Calculated properties

Zn₈Sn (space group I4/mmm) by PET-OMat-S (machine-learned potential) → lowest q = 0 optical phonon frequency ν_opt (minus sign if imaginary) 32.40 cm⁻¹
ZrMoSn₂S₈ (space group C2/m) by MACE-MPA-0 (machine-learned potential) → lowest q = 0 optical phonon frequency ν_opt (minus sign if imaginary) -26.41 cm⁻¹
Hg2Zn4SSe5 (space group Cm) by PET-MAD-S 1.6 (machine-learned potential) → lowest q = 0 optical phonon frequency ν_opt (minus sign if imaginary) 21.56 cm⁻¹
tetragonal PtS by r2SCAN meta-GGA → lowest q = 0 optical phonon frequency ν_opt (minus sign if imaginary) 108.0 cm⁻¹
AgCuAl (space group Imma) by PET-OMAD-S (machine-learned potential) → lowest q = 0 optical phonon frequency ν_opt (minus sign if imaginary) 40.68 cm⁻¹
Fe₆Mn₅Ni (space group Immm) by DFT (PBEsol) (remark: doubtful) → lowest q = 0 optical phonon frequency ν_opt (minus sign if imaginary) 153.3 cm⁻¹
CuHg₂GaSe₃S (space group Cm) by PET-OMat-S (machine-learned potential) → lowest q = 0 optical phonon frequency ν_opt (minus sign if imaginary) 31.41 cm⁻¹
Ta₅C₃Sb₂ (space group R-3m) by PET-OMat-S (machine-learned potential) → lowest q = 0 optical phonon frequency ν_opt (minus sign if imaginary) 39.81 cm⁻¹
HoFe₃Cu₂ (space group P6/mmm) by MACE-MPA-0 (machine-learned potential) → lowest q = 0 optical phonon frequency ν_opt (minus sign if imaginary) 75.71 cm⁻¹
CdGaBiSe (space group R3m) by vdW-DF2 → lowest q = 0 optical phonon frequency ν_opt (minus sign if imaginary) 29.72 cm⁻¹
Ti₆CoPd (space group Pm-3) by DFT (PBEsol) → lowest q = 0 optical phonon frequency ν_opt (minus sign if imaginary) 114.3 cm⁻¹
Ag₂BiSbSe₄ (space group Cmme) by PET-MAD-S 1.6 (machine-learned potential) → lowest q = 0 optical phonon frequency ν_opt (minus sign if imaginary) -66.36 cm⁻¹
C₂₀H₈S₂ (space group P2₁/c), external pressure of 4.5 GPa by r2SCAN+D3(BJ) → lowest q = 0 optical phonon frequency ν_opt (minus sign if imaginary) 27.83 cm⁻¹
half-Heusler YNiBi, biaxial ε_∥ = +1%, (001) plane by PET-OMat-S+D3(BJ) (machine-learned potential) → lowest q = 0 optical phonon frequency ν_opt (minus sign if imaginary) 146.2 cm⁻¹
UFe₃B₂ (space group P6/mmm), biaxial ε_∥ = +1.5%, (0001) plane by DFT (PBEsol) → lowest q = 0 optical phonon frequency ν_opt (minus sign if imaginary) 63.65 cm⁻¹
C₇H₃IN₄ (space group P2₁), external pressure of 3 GPa by r2SCAN+D3(BJ) → lowest q = 0 optical phonon frequency ν_opt (minus sign if imaginary) 40.03 cm⁻¹